{"compound": "p(2×2)-O/Ir(111) (0.25 ML, fcc hollow)", "system": "surface Ir atom (bonded to 9 Ir, and to O of the adsorbate; 1.2 Å below the adsorbate-free surface's top heavy atom; Ir-Ir 2.66 to 2.75 Å, Ir-adsorbate O 2.05 Å) beside reacted acetic acid (split into C2H3O (on Ir and O) and OH (on Ir)), areal coverage of 0.98 per square nanometer", "method": "RPBE ΔSCF on r2SCAN+rVV10 geometries", "remark": "other products may be lower", "binding energy Eb of the iridium 4f7/2 level with respect to the Fermi energy after calibration to one experimental line [eV]": 60.63, "EB(Ir 4f7/2) − EB(substrate Ir 4f7/2) [eV]": -0.18}